[rev-vdW-DF2] CH3C(CH3)N adsorbed on the (010) surface of NiSi with mixed Ni/Si termination (lattice parameters b < a < c): net Bader charge on the adsorbate = -0.85 e, work function change on adsorption (one adsorbate per 1.16 nm²) = -1.07 eV, highest harmonic wavenumber of the adsorbate = 3027 cm-1
[rev-vdW-DF2] RuO3(OH)/Ru(10-11) (remark: a bond is so stretched that an adsorbate may be little more than its pieces): net Bader charge on the adsorbate = -2.01 e, work function change on adsorption (one adsorbate per 0.93 nm²) = -0.07 eV, highest harmonic wavenumber of the adsorbate = 3566 cm-1